α-quartz SiO2 in P3221 by PET-OMat-S (machine-learned potential) -> energy relative to the Ima2 structure -0.720 meV/atom
ZnGeN2 in P3m1 by DFT (LDA) (remark: doubtful: it includes the strain energy of another functional's geometry) -> energy relative to the Ima2 structure -348.5 meV/atom
monoclinic ZnSnN2 (zinc tin nitride) in No. 14 by DFT (PBEsol) (remark: doubtful: it includes the strain energy of another functional's geometry) -> energy relative to the Ima2 structure -369.7 meV/atom